Calculated properties

Compound	Symmetry	Case	Functional	Remark	Result	experiment
tetragonal SrNiSnPb2	#107	-	PET-OMat-S (machine-learned potential)	-	GH 13.13 GPa; polycrystalline Young's modulus (Hill) 36.04 GPa; elastic constant C11 71.38 GPa; elastic constant C12 38.97 GPa; elastic constant C13 33.86 GPa; elastic constant C33 68.81 GPa	-
Mg3AgZn8	P3m1	neutral Mg vacancy (next to 3 Ag, 1 Mg and 12 Zn), 36-atom cell, from the pure elements	HSE06	doubtful: it includes the strain energy of another functional's geometry	formation enthalpy 1.17 eV	-
tetragonal Ru3RhAl4	#139	(100) surface, film thickness 4.2 Å	HSE06	-	computed electronic band gap 0.00 eV	-
Ba12AlZn2	I4/m	-	HSE06	-	computed electronic band gap 0.00 eV	-
orthorhombic SnZnSe2	#59	neutral V_Zn, pure-element reservoirs, 32-atom supercell	MACE-MPA-0 (machine-learned potential)	-	formation enthalpy 0.56 eV	-
monoclinic Ca8Mg2Rh	#12	-	PBEsol	-	density of states within about 0.4 eV of the Fermi energy 0.934 states/eV per atom; GH 10.60 GPa; polycrystalline Young's modulus (Hill) 27.72 GPa; Poisson's ratio from the Hill-averaged bulk and shear moduli 0.307; polycrystalline P-wave velocity 4.165 km s⁻¹; vt (polycrystal) 2.198 km s⁻¹	-
orthorhombic MgScInS4	#74	Se_S (next to 1 In, 2 Mg and 1 Sc), 1/16 substitution	HSE06	-	computed largest Eg near the Fermi energy 1.559 eV; computed highest occupied to lowest unoccupied eigenvalue gap 1.559 eV	-
orthorhombic Mn5Fe	#65	-	PBEsol	doubtful	computed electronic band gap 0.00 eV	-
orthorhombic Na2NiFeF7	#74	-	HSEsol	not the ground state	computed largest Eg near the Fermi energy 3.365 eV; computed highest occupied to lowest unoccupied eigenvalue gap 3.365 eV; highest spin moment of any atom 4.264 μ_B	ordered moment 5 μB (weberite, for Fe)
triclinic ordered La3SnTe1.5S0.5	#2	-	BEEF-vdW	-	density of states within about 0.4 eV of the Fermi energy 0.555 states/eV per atom	-
Sr2Pt3Al4Ge	P-4m2	Ga substituting for Ge, 1 in 4	PBEsol	-	density of states within about 0.4 eV of the Fermi energy 0.485 states/eV per atom	-
monoclinic ordered Sr0.5Ca0.5Mg2O3	#5	-	RS-DDH	-	computed electronic band gap 6.40 eV	-
BaIrAl4	Pmma	-	PET-OMat-S (machine-learned potential)	-	enthalpy of formation -0.54 eV per atom	-
tetragonal Rh2In2Sn	#127	Ge_Sn, 1/6 substitution	PET-MAD-S 1.6 (machine-learned potential)	-	substitution energy -0.06 eV	-
triclinic InCrBF6	#1	Cu_Cr, 1/4 substitution	RS-DDH	doubtful	computed largest Eg near the Fermi energy 2.639 eV	-
rhombohedral Ta2Mo3	#166	(0001) surface, film thickness 4.6 Å	HSE06	-	computed electronic band gap 0.00 eV	-